First-principles data

We ran HSE06 (relaxed in HSE06) on an H2O impurity (one molecule, intact or as two OH) in underdense amorphous InGaZnO4 (4.75 g/cm³) (at a site beside a void where it rests at charge 0 as two hydroxyls, with O bonded to Zn at 2.01 Å, In at 2.29 Å, In at 2.30 Å, and O bonded to Ga at 1.91 Å, In at 2.35 Å) (remark: a learned potential made the glass; not checked against measurements, and a related check on crystals missed; one site in one model) and found that its E_2OH − E_molecule is -0.63 eV.